First-principles data

monoclinic HfO2, F_{O}–Ba_{Hf}, charge -3, on the O site with 3 Hf at 2.04 to 2.14 Å, atom: F with 2 Hf at 2.04 to 2.28 Å, 3 O at 2.26 to 2.58 Å and 1 Ba at 2.51 Å, part of the defect / PBEsol ΔSCF on r2SCAN geometries (remark: such values missed their lab check, which had only other elements) / ΔE_B(F 1s) relative to F_O (q = +1) -1.77 eV
clean surface of Al2O3 in the amorphous phase, F atom (bonded to Al of the surface) of reacted WF6 (split into F5W (on Al and O) and F (on Al)), surface coverage 0.90 nm⁻² / r2SCAN ΔSCF on r2SCAN+rVV10 geometries (remark: not checked against measurements; one small patch, and a learned potential made the glass; other products may be lower) / F 1s binding energy shift relative to F bonded to W in gas-phase WF6 -2.85 eV / initial-state term of ΔE_B(F 1s) relative to F attached to W in WF6 gas -2.47 eV / F 1s core-level shift minus its initial-state part, relative to F bonded to W in gas-phase WF6 -0.38 eV